First-principles data

rhombohedral AlFeLa₂O₆ (space group R-3) (+2.4% uniaxial strain along [1-100], other dimensions held) was studied in GGA-PBEsol (remark: doubtful), where its effective mass of electrons equals 2.19 m0.
Within MACE-MPA-0 (machine-learned potential), trigonal GaScN₂ (space group P3m1) (+4.5% biaxial strain in the (11-20) plane) is found to have a ΔE vs. the undeformed cell of 32.28 meV atom⁻¹ and a half-trace of the in-plane stress tensor (compression negative) of 8.827 GPa.
Within GGA-PBEsol, trigonal Mg₄S₃Te (space group P3m1) is found to have a single-crystal elastic constant C13 of 35.94 GPa, a single-crystal elastic constant C33 of 74.82 GPa, a single-crystal elastic constant C44 of 13.18 GPa, an isotropic Poisson ratio (VRH) of 0.359, an isotropic aggregate V_P of 5.163 km s⁻¹ and a polycrystalline transverse sound velocity of 2.422 km s⁻¹.
Within HSE06@PBE, Rb4Si2GeCS2 (space group Cm) (+1.6% uniaxial strain along [100]) is found to have a calculated VBM–CBM gap of 1.61 eV.
A free-standing 2D crystal of ReMo₃S₈ (+2% biaxial strain in its plane) was studied in GGA-PBE, where its calculated VBM–CBM gap equals 0.00 eV.
tetragonal Fe₂Ag₂CsF₇ (space group I4/mmm) was studied in r2SCAN meta-GGA, where its net magnetization equals 0.00 μ_B/atom.
Within r²SCAN+rVV10, monoclinic Pd₅Fe₄Mn (space group P2/m) is found to have a DOS within ~0.2 eV of E_F of 0.579 states/eV per atom, a spin polarization near the Fermi level of -55.35 % and a maximum site-projected spin moment of 3.926 μB.
tetragonal AlFeBi₂O₆ (space group P4/mmm) (at 3 GPa) was studied in GGA-PBE, where its a-axis lattice constant equals 3.786 Å, its cell parameter along the c axis equals 7.668 Å, its theoretical density equals 9.015 g/cm3, its average nearest-neighbor distance equals 2.048 Å, its minimum distance from Al to its nearest neighbors equals 1.885 Å and its longest Al bond length in the first coordination shell equals 1.893 Å.
Within PW91, tetragonal TiAu₄S₄ (space group I-42m) (remark: doubtful: it includes the strain energy of another functional's geometry) is found to have a heat of formation of -0.27 eV/atom.
Within MACE-MPA-0 (machine-learned potential), orthorhombic Ag₈Na₂Te₃Se₃ (space group Pmm2) (remark: without LO-TO splitting) is found to have a highest phonon wavenumber at q = 0 (without LO–TO splitting) of 134 cm-1.
tetragonal ZnSnO₂ (space group P4/nmm) was studied in DFT-LDA (remark: doubtful: it includes the strain energy of another functional's geometry), where its heat of formation equals -1.28 eV/atom.
BaSrHfZrO6 (space group F-43m) was studied in HSE06 hybrid DFT, where its calculated VBM–CBM gap equals 5.01 eV.
Within WC, cubic BiPdCuAg (space group F-43m) is found to have a DOS within ~0.2 eV of E_F of 0.267 states/eV per atom and a mean Fermi velocity ⟨v_F⟩ of 7.981 10⁵ m/s.
tetragonal Sn₂PbBaO₆ (space group P4/mmm) was studied in vdW-DF-cx, where its effective mass of electrons equals 0.22 m0.
orthorhombic Sn₆Te₅Se (space group Amm2) was studied in rev-vdW-DF2 (remark: doubtful: the gap is so narrow that the bands may be crossed or inverted), where its calculated VBM–CBM gap equals 0.03 eV.
trigonal CdS (cadmium sulphide) (space group P3m1) (-3% biaxial strain in the (0001) plane) was studied in Stillinger-Weber (force field), where its ΔE vs. the undeformed cell equals 20.39 meV atom⁻¹ and its half-trace of the in-plane stress tensor (compression negative) equals -4.575 GPa.
CsGeI3 (space group R3m) was studied in HSE06@PBE, where its calculated VBM–CBM gap equals 1.04 eV. Measurements on it find a band gap of 1.6 eV.
Within r²SCAN+rVV10, tetragonal ZrGeO₄ (zirconium germanate) (space group I-4m2) is found to have a lowest ω_opt(Γ) (< 0 if imaginary) of 165.2 cm-1.
rhombohedral AlBiO₃ (space group R32) was studied in r2SCAN meta-GGA (remark: without LO-TO splitting), where its highest phonon wavenumber at q = 0 (without LO–TO splitting) equals 628 cm-1.
trigonal SnSiC₂ (space group P3m1) (P3m1 order with 38% unlike pairs) was studied in PBEsol+D3, where its calculated VBM–CBM gap equals 1.04 eV.
monoclinic Ta₂ScYO₈ (space group P2) (-1.6% uniaxial strain along [010]) was studied in GGA-PBE, where its calculated VBM–CBM gap equals 4.18 eV.
trigonal Ga₂NP (space group P3m1) (+2.4% uniaxial strain along [0001], other dimensions held) was studied in r2SCAN meta-GGA (remark: without LO-TO splitting), where its highest phonon wavenumber at q = 0 (without LO–TO splitting) equals 548 cm-1.
monoclinic Cr₂SrSiO₆ (space group Cc) was studied in PBE+U, where its maximum site-projected spin moment equals 2.980 μB.
monoclinic VLiF₅ (space group C2/c) (spins ferromagnetic) was studied in GGA-PBEsol (remark: doubtful), where its a-axis lattice constant equals 8.150 Å and its unit cell dimension b equals 6.563 Å.
Within DFT-LDA, monoclinic Ge₄OS₃ (space group Pm) (-2.4% uniaxial strain along [010]) is found to have a cell volume per atom of 18.0 Å³/atom.
rhombohedral Al₂Ga₃N₅ (space group R3m) was studied in DFT-LDA, where its cell volume per atom equals 10.8 Å³/atom.
trigonal InB₂N₃ (space group P3m1) was studied in r2SCAN meta-GGA, where its calculated VBM–CBM gap equals 0.00 eV.
Within PET-OMat-S (machine-learned potential), monoclinic AlYIn₂Sc₂N₆ (space group Cm) is found to have an incompressibility of 126 GPa.
Within DFT-LDA, MgCu2-type Ni₂Sc (remark: without LO-TO splitting) is found to have a highest phonon wavenumber at q = 0 (without LO–TO splitting) of 364 cm-1.
Within r2SCAN meta-GGA, rhombohedral CoAl (cobalt aluminide) (space group R-3m) is found to have a net magnetization of 0.54 μ_B/atom.
Within GGA-PBE, a free-standing 2D crystal of GeSe (germanium selenide) is found to have a calculated direct gap E_g,dir of 1.133 eV.
Within revTPSS, Li9Ge4 (space group P63/mmc) (+2.4% uniaxial strain along [0001]) is found to have a calculated VBM–CBM gap of 0.00 eV.